First-principles data

Al-site Rh (RhAl) in Al$_3$YN$_4$ [Cm] (ordered compound, not a random alloy, Wyckoff site 2a, 4 × N at d$_{avg}$ = 1.95 Å) was studied in r2SCAN, where its distance from the Rh atom to its nearest neighbour, N (charge +2) equals 1.81 Å, its displacement of the Rh atom from the lattice site (charge +2) equals 0.57 Å, its distance from the Rh atom to its nearest neighbour, N (charge +1) equals 1.91 Å and its displacement of the Rh atom from the lattice site (charge +1) equals 0.12 Å.